DFT results

Task: estimate the GFN1-xTB (tight binding) result for beta-silicon nitride [P6_3/m] (+2.25% shear, axes [0001] and [11-20]).
Answer: calculated direct gap Eg,dir 5.195 eV
Measurements on unstrained Si3N4 (γ, spinel, Fd-3m) find a band gap of 5.05 eV.